Computed values

When La2InSn (Imma) is calculated with r2SCAN, the d(log moment)/d(log volume) is 0.25 and the hydrostatic bulk modulus is 53.5 GPa.
When Ba$_5$Pd$_4$Sr (C2/m) is calculated with r2SCAN, the d(log moment)/d(log volume) is -0.26 and the hydrostatic bulk modulus is 18.6 GPa.
We ran r2SCAN on B$_2$Cr$_5$Ge (I4/mcm) and found that its d(log moment)/d(log volume) is 2.35 and its hydrostatic bulk modulus is 149 GPa.
We ran r2SCAN on Mn2Pd3Pt3 (Pmmm) and found that its d(log moment)/d(log volume) is 0.34 and its hydrostatic bulk modulus is 190 GPa.
We ran r2SCAN on CuCrTiS4 (Imma) and found that its d(log moment)/d(log volume) is 0.42 and its hydrostatic bulk modulus is 97.0 GPa.
When Fe$_6$GaZn$_2$ (C2/m) is calculated with r2SCAN, the d(log moment)/d(log volume) is 0.63 and the hydrostatic bulk modulus is 144 GPa.
When V2Al5 (P4/mbm) is calculated with r2SCAN, the d(log moment)/d(log volume) is 1.67 and the hydrostatic bulk modulus is 103 GPa.
When FePt$_3$ (I4/mmm) is calculated with r2SCAN, the d(log moment)/d(log volume) is 0.41 and the hydrostatic bulk modulus is 243 GPa.
We ran r2SCAN on CuFe$_3$Rh$_4$ (R$\bar{3}$m) and found that its d(log moment)/d(log volume) is 0.26 and its hydrostatic bulk modulus is 216 GPa.
We ran r2SCAN on FeIr$_6$Ni (P4/mmm) and found that its d(log moment)/d(log volume) is 1.70 and its hydrostatic bulk modulus is 310 GPa.
When CrTe$_2$Tl (P$\bar{3}$m1) is calculated with r2SCAN+rVV10, the d(log moment)/d(log volume) is 0.47 and the hydrostatic bulk modulus is 43.6 GPa.
We ran r2SCAN on HfMn$_3$Nb$_2$ (P4/mmm) and found that its d(log moment)/d(log volume) is 19.2 and its hydrostatic bulk modulus is 200 GPa.